DFT results

Compound & Symmetry & Functional & Refractive index for light polarized perpendicular to the c axis & n$_{c}$ \\
\hline
WMo$_{3}$Se$_{2}$S$_{6}$ & No. 156 & DFT (r2SCAN) & 3.845 & 2.437 \\